zinc-blende SiGe, Mn$_\text{i}$, an ordered alloy, charge +1, spin 2, about C3v symmetry, nucleus: Ge with 4 Si at 2.40 Å, 4.8 Å from the atom with the most spin by PBEsol on HSE06 geometries (remark: the isotropic part lacks core polarization) -> ⁷³Ge Fermi contact hyperfine interaction 2.11 MHz, ⁷³Ge axial hyperfine parameter b (defined by A∥ = a + 2b) -0.06 MHz
alpha-quartz germanium oxide in P3$_1$21, Al$_\text{Ge}$, charge 0, spin 1/2, about C1 symmetry, nucleus: Ge with 4 O at 1.72 to 1.75 Å, 3.97 Å from the atom with the most spin by r2SCAN on HSE06 geometries (remark: HSE06, which gave the structure, may spread the hole too far; the isotropic part lacks core polarization) -> ⁷³Ge Fermi contact hyperfine interaction 6.14 MHz, ⁷³Ge axial hyperfine parameter b (defined by A∥ = a + 2b) -0.07 MHz